Computed values

r²SCAN run on (110)-oriented NiPd2Co surface (Pmmm), thickness t = 8.5 Å finished: work function = 4.8 eV
r2SCAN+rVV10 run on Mg5CdPb6O12 (I4mm) (remark: doubtful: the cell and its end members may not have kept one structure) finished: energy of mixing from CdPbO2 and MgPbO2 in the P4mm structure = 23.63 meV/atom
PBE+D3(BJ) run on GaInSe2 (R3m) finished: formation energy = -0.5 eV/atom
GGA-PBEsol run on Al6MoTi (P-1) finished: density of states within about 0.4 eV of the Fermi level = 0.329 states/eV per atom
PW91 run on (010)-oriented Ru2PSb surface (Pmn21), thickness t = 19.4 Å (remark: doubtful: it includes the strain energy of another functional's geometry) finished: surface energy = 1.4 J/m2
LAK run on NiN2O6 (Pa-3) finished: largest spin moment on one atom = 1.726 μB
GGA-PBEsol run on alpha-quartz SiO2 (P3221), H substituting for O, 1 in 18 finished: net spin moment of the cell = 1 μB, largest spin moment on one atom = 0.098 μB
rVV10 run on (001)-oriented PdTh surface (Pnma), thickness t = 14.5 Å finished: work function = 3.4 eV
PBE0@PBE run on Sb2Se2Te (R-3m), 2D form, thickness 1 layer finished: calculated band gap = 1.9 eV
LDA run on Al3PAs2 (Imm2), neutral V_Al center (next to 3 As and 1 P), 54 atoms per supercell (remark: doubtful: the moment doesn't fit the electron count, so bands are partly filled on this k-mesh) finished: net spin moment of the cell = 1.246 μB, largest spin moment on one atom = 0.292 μB
PBE+D3(BJ) run on BiSbCl8 (Immm) finished: formation energy = -0.8 eV/atom
PET-OMat-S (machine-learned potential) run on (111)-oriented L12 CuAu3 surface, thickness t = 6.9 Å finished: surface energy = 0.8 J/m2
LDA run on Si, (001) film, about 10 Å thick, with Pb for the outermost Si finished: work function = 4.0 eV
PW91 run on WTaN2 (P3m1), neutral V_N center (next to 4 W), (0001) biaxial strain ε = +0.8%, 32-atom cell, relative to the pure elements (remark: doubtful: it includes the strain energy of another functional's geometry) finished: formation energy = 1.0 eV
r²SCAN run on Ti8Si5Ge3 (P2/m), neutral V_Ge center (site 1 of 2), 32 atoms per supercell finished: density of states within about 0.4 eV of the Fermi level = 0.586 states/eV per atom
SevenNet-0 (machine-learned potential) run on TiHfO4 (I41/a) finished: volume = 11 Å³/atom
GGA-PBE run on Cd2ZnSSe2 (Cm), neutral V_Zn center, 30 atoms per supercell (remark: doubtful) finished: net spin moment of the cell = 0.389 μB, largest spin moment on one atom = 0.036 μB
MACE-MPA-0 (machine-learned potential) run on Ge5Si3 (P3m1), neutral Ge_Si center (site 2 of 3), supercell of 32 atoms, under silicon-rich conditions finished: formation energy = -0.1 eV
GGA-PBEsol run on AlIn2PAs2 (Cm) finished: lattice constant a = 7.180 Å, lattice constant b = 12.48 Å, lattice constant c = 4.143 Å
PBE+D3(BJ) run on Al2SeS (P-3m1), 2D form, thickness 1 layer finished: formation energy = -0.7 eV/atom
GGA-PBE run on Zn3Cd3TeS2Se3 (P31m), neutral Te_Cd center, 36 atoms per supercell finished: mean outward shift of the defect site's first shell of neighbours = 0.099 Å, largest shift of a host atom = 0.216 Å
GGA-PBE run on beta-Si3N4, Ce_Si center, site fraction 1/12 finished: lattice constant a = 7.854 Å, lattice constant c = 2.995 Å, mean distance from the doped site to its 4 nearest neighbours = 2.131 Å, change in volume per atom = 6.662 %
LDA run on HfTe2 (P-3m1), sheet, 5 layers finished: work function = 5.0 eV
GGA-PBEsol run on AuTi, thin (110)-oriented layer, thickness ~7 Å, Pt replacing the outermost Au atoms finished: density of states within about 0.2 eV of the Fermi level = 1.166 states/eV per atom, spin polarisation near the Fermi level = 12.94 %, largest spin moment on one atom = 0.364 μB
LDA run on SnHfS3Se (P3m1) finished: calculated widest gap near the Fermi level = 0.307 eV, calculated gap between filled and empty levels = 0.307 eV
PET-OMat-S (machine-learned potential) run on AgP2BiSe6 (P21) finished: formation energy = -0.2 eV/atom
GGA-PBE run on Ga4SbAs3 (P-43m) finished: density = 5.136 g/cm³, mean distance to the nearest neighbour = 2.529 Å, lattice constant a = 5.870 Å, mean distance from As to its 4 nearest neighbours = 2.515 Å, mean distance from Sb to its 4 nearest neighbours = 2.625 Å
GGA-PBE run on HfZrO4 (P-4m2) finished: lattice constant a = 3.606 Å, lattice constant c = 5.255 Å, density = 8.112 g/cm³, mean distance to the nearest neighbour = 2.072 Å, mean distance from Hf to its 4 nearest neighbours = 2.067 Å
GGA-PBEsol run on (001)-oriented η-Sn4Au surface (Ccce), thickness t = 13.3 Å finished: density of states within about 0.2 eV of the Fermi level = 0.568 states/eV per atom
PET-OMat-S (machine-learned potential) run on HfZrGe2O8 (I-4), neutral Ge vacancy (site 2 of 2), 24-atom cell, from the pure elements finished: formation energy = 10.5 eV
MACE-MPA-0+D3(BJ) (machine-learned potential) run on AlGaO3 (Pm) finished: energy of mixing from Al2O3 and Ga2O3 in the R3m structure = 10.01 meV/atom
LDA run on 2H beta-GaSe, 2D form, N = 3 layers finished: ionization energy = 5.5 eV; vs lab value: GaSe (phase not stated): ionisation energy 5.4 eV